Computed values

formula, symmetry, case, theory, calculated largest E_g near the Fermi energy [eV], calculated E_gap (HOMO-LUMO) [eV]
dicesium selenide, Pnma, -, PBE+D3(BJ), 2.065, 2.065
BiSbTe3, -, "Sn substituting for Sb in a sheet, 1 in 4", HSE03, 0.699, 0.000